ScAl₃₁N₃₂ in P4̄3m, #215 | r²SCAN | net magnetic moment 0.00 μB/atom
Hf₅SiN₃ in P6₃mc, #186 | r²SCAN | net magnetic moment 0.00 μB/atom